First-principles data

Compound & System & Functional & Average nearest-neighbor distance ⟨d$_{NN}$⟩ [Å] & Geometric thickness (center to center of the outermost atoms) [Å] & d$_{NN}$ between a substituted site and the rest of the film [Å] \\
\hline
MoSi$_2$ & slab cut parallel to the (001) plane, about 8 Å thick, with arsenic in place of the outermost silicon & LDA & 2.595 & 6.660 & 2.651 \\